Simulation summary

PBE predicts that La2Y2Lu2O9 (P3m1) (+2.4% uniaxial strain along [0001]) (remark: doubtful) has a hole eff. mass (directional harmonic avg.) of 3.232 m₀.

PBE+D3(BJ) gives SbB5N6 (P-6m2) an average volume per atom of 11.8 Å³ per atom.

optB86b-vdW gives a nanosheet of NiCrS2Br2 a work function Φ of 5.75 eV.

In the lab, unstrained Mn3O4 (hausmannite, I41/amd) shows an ordered moment of 3.05 μB (for Mn, 29 K, octahedral B site). PBE predicts that Mn3O4 (manganese(II,III) oxide) (No. 141) (-2.25% uniaxial strain along [001]) (remark: not the ground state) has a largest atomic spin magnetic moment of 4.331 Bohr magnetons, a strain-induced change in total energy of 1.764 meV atom⁻¹ and a σ (uniaxial, tension positive) of -1.929 GPa.